With HSE06//r2SCAN+rVV10, we obtain for the reaction H(surface) + HF(g) → F(surface) + H2(g) on H-terminated Si(110) (one H per top Si atom) with 9.6 H per nm² replaced by F (1.25 nm² slab cell) (remark: r2SCAN+rVV10 missed its lab check on metals) a mean reaction energy (from zero up to this coverage) of -0.74 eV and a mean reaction energy (from 7.2 per nm² up to this coverage) of -0.66 eV.